DFT results

Calculations on the (001) surface of Nb10Mo (space group C2/m) (6.2 Å film) with HSE06 yield a density of states within about 0.2 eV of the Fermi level of 0.844 states/eV per atom.
With r2SCAN, we obtain for NiYb2BaO5 (space group Immm, No. 71) a density of states within about 0.2 eV of the Fermi level of 0.539 states/eV per atom and a largest spin moment on one atom of 1.372 μB.